First-principles data

According to r2SCAN+rVV10, a free-standing (001) film of 6 cation layers cut from polar orthorhombic (Pca21) HfO2 (polar axis c, 1×2 cell, with 2 × (OH⁻ added on the positive face and H⁺ added on the negative face), doped with 1 Ta for Hf and 1 N for O per 52 Å² cell, dopants in the middle layers) (remark: not checked against measurements) has a minimum Ta–N distance of 2.13 Å and an average change in host bond vectors far from the dopant sites of 0.01 Å.